{"formula": "HfSi2", "sg": "Cmcm, #63", "case": "C49 structure with c < a < b, stretched along [100], all other stresses fully relaxed", "xc": "DFT-r2SCAN", "remark": "past the first instability in r2SCAN", "smallest silicon–silicon separation at maximum stress between atoms that were neighbours at zero strain [Å]": 2.41, "maximum Si-Si distance at maximum stress among pairs that are neighbors at zero strain [Å]": 2.83, "shortest Hf–Si bond length at peak stress among bonds present in the unstrained crystal [Å]": 2.73, "d_max(Hf–Si) at peak stress over pairs that are neighbors at zero strain [Å]": 3.13}
{"formula": "ZrSi2", "sg": "Cmcm, #63", "case": "C49 structure with c < a < b, stretched along [001], all other stresses fully relaxed", "xc": "DFT-r2SCAN", "remark": "past the first instability in r2SCAN", "smallest silicon–silicon separation at maximum stress between atoms that were neighbours at zero strain [Å]": 2.69, "maximum Si-Si distance at maximum stress among pairs that are neighbors at zero strain [Å]": 2.89, "shortest Zr–Si bond length at peak stress among bonds present in the unstrained crystal [Å]": 2.78, "d_max(Zr–Si) at peak stress over pairs that are neighbors at zero strain [Å]": 3.05}